{"formula": "Pb2LuNbO6", "sg": "Fm-3m", "xc": "MACE-MPA-0 (machine-learned potential)", "formation enthalpy [eV/atom]": -2.4}
{"formula": "tetragonal PdO2", "sg": "I4_1/amd", "xc": "PBE", "remark": "doubtful", "formation enthalpy [eV/atom]": -0.2}
{"formula": "HfSnSe2Te2", "case": "sheet", "xc": "PBEsol", "remark": "doubtful: it includes the strain energy of another functional's geometry", "formation enthalpy [eV/atom]": -0.6}
{"formula": "tetragonal NdSn2Pb", "sg": "P4/mmm", "xc": "PET-OMat-S (machine-learned potential)", "formation enthalpy [eV/atom]": -0.5}
{"formula": "Sr2ZrSnO6", "sg": "P4/mmm", "xc": "vdW-DF-cx", "remark": "doubtful: it includes the strain energy of another functional's geometry", "formation enthalpy [eV/atom]": -3.0}
{"formula": "SnPtS2Se2", "sg": "Pm", "xc": "r²SCAN+rVV10", "remark": "doubtful: it includes the strain energy of another functional's geometry", "formation enthalpy [eV/atom]": -0.5}
{"formula": "rhombohedral Cs4CrPtF12", "sg": "R-3m", "xc": "PW91", "remark": "doubtful: it includes the strain energy of another functional's geometry", "formation enthalpy [eV/atom]": -2.5}
{"formula": "Pb2TiNbO6", "sg": "P4/mmm", "xc": "SevenNet-0 (machine-learned potential)", "formation enthalpy [eV/atom]": -2.1}
{"formula": "CoPd2NiGe4", "sg": "Pm", "xc": "AM05", "remark": "doubtful: it includes the strain energy of another functional's geometry", "formation enthalpy [eV/atom]": -0.4}
{"formula": "trigonal Ge2InGaTe5", "sg": "P3m1", "xc": "r²SCAN", "remark": "doubtful: it includes the strain energy of another functional's geometry", "formation enthalpy [eV/atom]": -0.1}
{"formula": "tetragonal CsAgMgSe2", "sg": "P-4m2", "xc": "LDA", "formation enthalpy [eV/atom]": -0.4}
{"formula": "orthorhombic AlB3N4", "sg": "Imm2", "xc": "PBE", "remark": "doubtful: it includes the strain energy of another functional's geometry", "formation enthalpy [eV/atom]": -1.0}
{"formula": "hexagonal NbW2MoTe8", "sg": "P-6m2", "xc": "rVV10", "formation enthalpy [eV/atom]": -0.1}
{"formula": "orthorhombic K2GeAs2", "sg": "Ibam", "xc": "PET-OMAD-S (machine-learned potential)", "formation enthalpy [eV/atom]": -0.4}
{"formula": "orthorhombic Ru2NiCu2", "sg": "Immm", "xc": "SevenNet-0 (machine-learned potential)", "remark": "doubtful: it relaxed to a cell whose proportions differ from the given one's by over 8%", "formation enthalpy [eV/atom]": 0.2}
{"formula": "trigonal MoReS3Se", "sg": "P3m1", "xc": "LDA", "remark": "doubtful: it includes the strain energy of another functional's geometry", "formation enthalpy [eV/atom]": -0.7}